Computed values

Within HSE06, PuCl4 (space group P2/c) is found to have a theoretical VBM–CBM gap of 2.36 eV.
Ca3(SeO3)2I2 (space group C2/c) was studied in r2SCAN, where its mean Bader charge on calcium atoms equals 1.63 e, its mean Bader charge on selenium atoms equals 2.03 e, its mean Bader charge on iodine atoms equals -0.74 e and its mean Bader charge on oxygen atoms equals -1.25 e.
Within r2SCAN, Ir2Ga9 (space group P21/c) is found to have a 11 component of the elastic stiffness tensor in Voigt notation of 215 GPa, a 12 component of the elastic stiffness tensor in Voigt notation of 74.5 GPa, a 13 component of the elastic stiffness tensor in Voigt notation of 36.9 GPa, a 22 component of the elastic stiffness tensor in Voigt notation of 203 GPa, a 23 component of the elastic stiffness tensor in Voigt notation of 86.6 GPa and a 33 component of the elastic stiffness tensor in Voigt notation of 189 GPa.
Within r²SCAN+rVV10, TlFeUSe3 (space group Cmcm) is found to have a DOS at E_F with SOC of 0.51 per eV per atom.
Within r2SCAN, Al4Ta2La (space group I4/mmm, tetragonal) is found to have an electric field gradient (EFG) V_zz at lanthanum nuclei of 4.41 ×10²¹ V/m², an asymmetry parameter η of the La EFG tensor of 0.00, an abs(C_Q) for La of 22.0 MHz, a highest nuclear quadrupole resonance frequency of lanthanum of 4.71 MHz, an electric field gradient (EFG) V_zz at tantalum nuclei of -22.3 ×10²¹ V/m² and an asymmetry parameter η of the Ta EFG tensor of 0.00.
Within r2SCAN, Rh2NbMg2 (space group Cmmm, orthorhombic) is found to have a density of electronic states at ε_F of 0.59 per eV per atom.
Ba4Pt2Zn (space group Cm) was studied in r2SCAN, where its number of 5p electrons per barium atom in filled states equals 6.0, its Ba 5p-band center vs. E_F (occupied states) equals -14.22 eV, its number of 5d electrons per platinum atom in filled states equals 9.5, its Pt 5d-band center vs. E_F (occupied states) equals -2.86 eV, its number of 3d electrons per zinc atom in filled states equals 10 and its Zn 3d-band center vs. E_F (occupied states) equals -7.48 eV.
In2Pt9Nb (space group P4/mmm, tetragonal) was studied in r2SCAN, where its Im ε_inter at ħω = 3 eV equals 20 and its Im ε_inter at ħω = 5 eV equals 6.8.
Bi6TaO12 (space group R-3) was studied in r2SCAN, where its density of electronic states at ε_F equals 0.49 per eV per atom.
Within r2SCAN, Zr4BiAsP2 (space group P-6m2) is found to have a bulk modulus K of 123 GPa.
Within r²SCAN+U+rVV10, NiAg6Cl12 (space group R-3, rhombohedral) is found to have a ΔH_f of -0.58 eV per atom.
CuCo3Zr2 (space group P6_3/mmc, hexagonal) was studied in r2SCAN, where its electric field gradient (EFG) V_zz at zirconium nuclei equals -1.35 ×10²¹ V/m², its asymmetry parameter η of the Zr EFG tensor equals 0.00, its abs(C_Q) for Zr equals 5.76 MHz, its highest nuclear quadrupole resonance frequency of zirconium equals 1.73 MHz, its electric field gradient (EFG) V_zz at cobalt nuclei equals 1.55 ×10²¹ V/m² and its asymmetry parameter η of the Co EFG tensor equals 0.08.
Within r²SCAN+rVV10, PdKSb2 (space group R3m, rhombohedral) is found to have an electric field gradient (EFG) V_zz at potassium nuclei of -1.54 ×10²¹ V/m², an asymmetry parameter η of the K EFG tensor of 0.00, an abs(C_Q) for K of 2.24 MHz, a highest nuclear quadrupole resonance frequency of potassium of 1.12 MHz, an electric field gradient (EFG) V_zz at palladium nuclei of 1.29 ×10²¹ V/m² and an asymmetry parameter η of the Pd EFG tensor of 0.00.
Cu3TeS3F (space group R3m, rhombohedral) was studied in r2SCAN, where its bulk modulus K equals 67 GPa.
Within r2SCAN, Ca4TbO(BO3)3 (TbCOB) (space group Cm, monoclinic) (remark: 4f levels left out) is found to have a band gap pressure coefficient of 53.5 meV/GPa, a theoretical derivative of the band gap with respect to ln V of -5.87 eV, a theoretical dE_g^dir/d ln V of -5.87 eV and a bulk modulus B of 110 GPa.
Within r²SCAN+U, Bi3FeMo2O12 (bismuth iron molybdate) (space group C2/c, monoclinic) is found to have a shear modulus of 38.1 GPa, an elastic modulus (E) of 99.0 GPa, a Poisson's ratio ν of 0.30, a mass density of 7.11 g/cm3, a bulk modulus B of 80.1 GPa and an A^U of 0.55. When Bi3FeMo2O12 (phase not stated) is measured, the density is 7.16 g/cm³ (monoclinic, Fe and Mo ordered, powder X-ray diffraction).